r2SCAN+rVV10 gives Cs6H2BrF3 (space group C2/m) an electron effective mass along the b axis of 0.58 m0, a m_e* at 19° from c of 1.0 m0 and a m_e* at 19° from the (100) plane normal of 1.2 m0.
r2SCAN+rVV10 predicts that cadmium antimonide (space group Pbca) has a C44 of 14.2 GPa, a C55 of 29.6 GPa and a C66 of 23.9 GPa.
r2SCAN+rVV10 shifted to the HSE06 gap predicts that Eu2IBr3 (space group P63mc) has a RI (long-wavelength limit) of 1.83, an ε_∞ of 3.34, an index of refraction at 589 nm of 1.88, a Δn (long-wavelength limit) of 0.079, a birefringence at a wavelength of 589 nm of 0.104 and an Abbe number V_d of 18.
r2SCAN+U gives AgFeO6Se2 (space group Pna21) an enthalpy of formation of -1.0 eV atom⁻¹.
r2SCAN+U gives rutile-type manganese(II) fluoride a splitting between the top valence band and the next same-spin band of 0.03 eV.
DFT-r2SCAN gives BaIn2Pt3 (space group P6/mmm) a C11 of 160 GPa, a C12 of 59.2 GPa, a C13 of 90.0 GPa, a C33 of 241 GPa and a C44 of 48.2 GPa.
r2SCAN+rVV10 shifted to the HSE06 gap gives FrS2Y (space group R-3m) a RI (long-wavelength limit) of 2.20, an ε_∞ of 4.84, an index of refraction at 589 nm of 2.30, a Δn (long-wavelength limit) of 0.036, a birefringence at a wavelength of 589 nm of 0.040 and an Abbe number V_d of 15.
DFT-r2SCAN predicts that Sc3Mg2In (space group P-3m1) has an In quadrupolar coupling constant C_Q (absolute value) of 10.2 MHz and a highest-frequency In NQR line of 1.70 MHz.
r2SCAN+rVV10 predicts that C12H7CeN2O7 (space group Cc) has an average QTAIM atomic volume of Ce of 17.7 Å^3, an average QTAIM atomic volume of C of 8.4 Å^3, an average QTAIM atomic volume of O of 16.3 Å^3, an average QTAIM atomic volume of N of 12.1 Å^3 and an average QTAIM atomic volume of H of 4.2 Å^3.
DFT-r2SCAN predicts that AgPd8Se2 (space group Cm) has a volume of 16 Å^3/atom.
DFT-r2SCAN predicts that Ag4InMg2 (space group P1) has a N(E_F) of 0.29 per eV per atom.
r2SCAN+rVV10 predicts that C8H6O5Zn (space group Pca21) has a zinc electric field gradient (V_zz) of -5.12 ×10²¹ V/m², an EFG asymmetry parameter η at the Zn site of 0.48, a Zn quadrupolar coupling constant C_Q (absolute value) of 15.1 MHz and a highest-frequency Zn NQR line of 4.35 MHz.
r2SCAN+rVV10 predicts that Na2AuBi (space group Cmcm) has a volume of 26 Å^3/atom.
r2SCAN+rVV10 predicts that C14H22O4 (space group P-1) has an energy above hull (E_hull) of 172 meV per atom, an energy of cohesion of 4.53 eV atom⁻¹ and a ρ of 1.26 g/cm3.
DFT-r2SCAN gives Ga7Mg (space group Fm-3m) a ratio of absorption cross-section to particle volume for a small sphere suspended in water at wavelengths of 400 to 700 nm of 2.4 μm²/μm³ and a ratio of absorption cross-section to particle volume for a small sphere suspended in water at wavelengths of 700 to 1350 nm of 0.56 μm²/μm³.
DFT-r2SCAN gives SrPd2As (space group Pnma) an imaginary part of the dielectric constant due to interband transitions at 0.5 eV of 27, an imaginary part of the dielectric constant due to interband transitions at 0.75 eV of 24, an imaginary part of the dielectric constant due to interband transitions at 1 eV of 16, an imaginary part of the dielectric constant due to interband transitions at 1.25 eV of 12, an imaginary part of the dielectric constant due to interband transitions at 1.5 eV of 12 and an imaginary part of the dielectric constant due to interband transitions at 2 eV of 14.
DFT-r2SCAN predicts that Ca2InPt (space group P4/mmm) has an ε_1 at 633 nm of -12 and an ε″(633 nm) of 6.9.
DFT-r2SCAN predicts that KO6Rb4Re (space group C2/m) has an electron mass 2° off the [101] direction of 1.2 m0, an electron effective mass along the b axis of 1.5 m0 and an effective electron mass m*_e (∥ [10−1]) of 2.5 m0.
r2SCAN+rVV10 gives AgGe3Te4 (space group Pm) a N_4d(E_F) of Ag in states/(eV·Ag atom) of 0.12, a N_4s(E_F) of Ge in states/(eV·Ge atom) of 0.16, a N_4p(E_F) of Ge in states/(eV·Ge atom) of 0.11, a N_5s(E_F) of Te in states/(eV·Te atom) of 0.012 and a N_5p(E_F) of Te in states/(eV·Te atom) of 0.42.
DFT-r2SCAN gives Y5Rh2Ir (space group Pbam) an ε_1 at 633 nm of 1.1 and an ε″(633 nm) of 15.
DFT-r2SCAN gives Ga4S7Sr (space group Pmn21) an energy above hull (E_hull) of 37 meV per atom, an energy of cohesion of 3.92 eV atom⁻¹ and a ρ of 3.52 g/cm3.
r2SCAN+U+rVV10 predicts that AgBr9Mn2Rb3 (space group P-3m1) has a volume of 30 Å^3/atom.
DFT-HSE06 gives C13H19ClO3 (space group P21) a calculated direct band gap of 4.94 eV and a calculated E_g^SOC of 4.89 eV.
DFT-r2SCAN predicts that CsRbPd2O4 (space group Amm2) has an enthalpy of formation of -1.0 eV atom⁻¹.
r2SCAN+rVV10 gives RbTe6 (space group C2/c) a calculated E_g of 0.0 eV.
DFT-r2SCAN predicts that Mg17Sr2 (space group P63/mmc) (remark: metallic, and in good metals electrons carry most of the heat) has a Pugh ratio (K/G) of 1.44, a longitudinal speed of sound of 5.73 km s⁻¹, a transverse sound velocity of 3.44 km s⁻¹, a mean sound speed of 3.80 km s⁻¹, a Debye temp. of 384 K and a minimum lattice thermal conductivity κ_min of 0.80 W/m·K.
r2SCAN+rVV10 shifted to the HSE06 gap gives C8H24AlGe2P (space group P-1) a RI (long-wavelength limit) of 1.70, an ε_∞ of 2.90, an index of refraction at 589 nm of 1.73, a Δn (long-wavelength limit) of 0.040, a birefringence at a wavelength of 589 nm of 0.045 and an Abbe number V_d of 33.
DFT-r2SCAN gives Ag7Al2Sr3 (space group R-3m) an imaginary part of the dielectric constant due to interband transitions at 0.5 eV of 172, an imaginary part of the dielectric constant due to interband transitions at 0.75 eV of 82, an imaginary part of the dielectric constant due to interband transitions at 1 eV of 36, an imaginary part of the dielectric constant due to interband transitions at 1.25 eV of 25, an imaginary part of the dielectric constant due to interband transitions at 1.5 eV of 18 and an imaginary part of the dielectric constant due to interband transitions at 2 eV of 9.0.
DFT-r2SCAN gives Cu6Ga5Zr3 (space group Immm) a N_4d(E_F) of Zr in states/(eV·Zr atom) of 0.83, a N_3d(E_F) of Cu in states/(eV·Cu atom) of 0.12, a N_4s(E_F) of Ga in states/(eV·Ga atom) of 0.028 and a N_4p(E_F) of Ga in states/(eV·Ga atom) of 0.29.
r2SCAN+rVV10 predicts that Br6IrPb (space group C2/m) has a ratio of absorption cross-section to particle volume for a small sphere suspended in water at wavelengths of 400 to 700 nm of 3.8 μm²/μm³ and a ratio of absorption cross-section to particle volume for a small sphere suspended in water at wavelengths of 700 to 1350 nm of 3.6 μm²/μm³.
r2SCAN+U predicts that Ag2Co2GeO6 (space group C2/m) has an E(VB) − E(VB−1) of 0.00 eV.
DFT-r2SCAN predicts that Al4SiSr2Zn3 (space group P-4m2) has an enthalpy of formation of -0.3 eV atom⁻¹.